We ran DFT (PBEsol) on Rb2KAu3Sb2 (R-3m) (at 2 GPa) and found that its calculated min. direct gap is 0.890 eV. We ran RS-DDH on cristobalite-type BAsO4 (I-4) (+2.4% biaxial strain in the (110) plane, other dimensions held) and found that its calculated min. direct gap is 8.597 eV. We ran HSE06@PBE on Na3As-type trilithium phosphide (at 3 GPa) and found that its calculated min. direct gap is 2.883 eV. We ran HISS on TiPt2S3Se3 (P3m1) (-1.5% biaxial strain in the (0001) plane) and found that its calculated min. direct gap is 1.272 eV. When Cd2 Mg2 S1 Te3 (No. 156) is calculated with vdW-DF3-opt1, the calculated min. direct gap is 1.094 eV. When Be2CdS2Se (Cmc21) is calculated with DFT (PBEsol), the calculated min. direct gap is 2.668 eV. We ran HISS on Cu2 Ge1 S1 Se1 Te2 Zn1 (No. 8) (remark: doubtful) and found that its calculated min. direct gap is 0.911 eV. We ran hybrid DFT (HSE06) on Ge1 O1 P2 Ti1 (No. 9) and found that its calculated min. direct gap is 1.575 eV. We ran hybrid DFT (HSE06) on M'-type lutetium orthotantalate and found that its calculated min. direct gap is 6.025 eV. When half-Heusler ScAuSn (F-43m) (-2% uniaxial strain along [001]) is calculated with DFT-LDA (remark: doubtful: the gap is so narrow that the bands may be crossed or inverted), the calculated min. direct gap is 1.254 eV. When Cd2 Mg1 Se6 Zn3 (No. 8) is calculated with hybrid DFT (HSE06), the calculated min. direct gap is 2.006 eV. When C3 Si2 Ti1 (No. 186) (+3% uniaxial strain along [0001], other dimensions held) is calculated with SOGGA11, the calculated min. direct gap is 1.494 eV. We ran hybrid DFT (HSE06) on I6 K2 Rb1 Y1 (No. 146) and found that its calculated min. direct gap is 4.688 eV. When TiRuCoGa (F-43m) is calculated with HISS (remark: doubtful), the calculated min. direct gap is 0.765 eV. We ran r2SCAN0+SOC on Cd4SSe3 (R3m) and found that its calculated min. direct gap is 2.311 eV. We ran DFT-LDA on magnesium boronitride (No. 123) (at 8 GPa) and found that its calculated min. direct gap is 0.471 eV.